Simulation summary

[r2SCAN+U] orthorhombic K2NiO3 (space group Cmcm): largest atomic magnetic moment = 1.86 Bohr magnetons, μ_0M = 0.00 T, lowest energy among non-FM spin configurations, referenced to FM = -184 meV per magnetic atom
[r2SCAN+D4] tetragonal TiNbBi2 (space group P4mm): heat of formation = -0.2 eV atom⁻¹
[HSE06 with spin-orbit coupling where it matters, at 300 K] monoclinic Hg3V2O6 (space group P2_1/c): HSE06 density-of-states hole mass m_dh = 1.04 m_e
[r2SCANh, of the electrons alone, at long wavelengths] monoclinic Ti4Ta2O13 (space group C2/c): index of refraction = 2.387, birefringence = 0.109
[DFT (r2SCAN)] monoclinic SmY2Ta3O12 (space group C2/c): mean atomic volume = 12 Å^3/atom
[DFT (r2SCAN)] (101) tetragonal SrPd2Al2 surface (space group P4/nmm): work function Φ = 2.9 eV
[r2SCAN+rVV10] trigonal InSb2O6 (space group P-31m): density = 6.59 g cm⁻³, energy above the lowest-energy combination of other phases = 167 meV/atom, E_coh = 4.37 eV atom⁻¹, density of states at the Fermi energy = 0.13 per eV per atom
[DFT (r2SCAN)] cubic Li3Nd3Te2O12 (space group Ia-3d): density = 6.01 g cm⁻³, energy above the lowest-energy combination of other phases = -42 meV/atom
[Slack's formula on r2SCAN+U's elastic constants] orthorhombic iron antimonate (space group Cmmm): Slack-model lattice thermal conductivity κ_L at 300 K = 22.1 W/m-K
[DFT (r2SCAN)] triclinic ZrMo6S8 (space group P-1): B_0 = 67 GPa
[r2SCAN+U] orthorhombic yttrium orthoferrite: density = 5.67 g cm⁻³, energy above the lowest-energy combination of other phases = -12 meV/atom [measured: density 5.667 g/cm³ (perovskite, from unit-cell volume)]
[HSE06+D3, of the electrons alone, at long wavelengths] monoclinic MgSbSe2Cl (space group P2_1/m): birefringence = 0.630, index of refraction = 2.510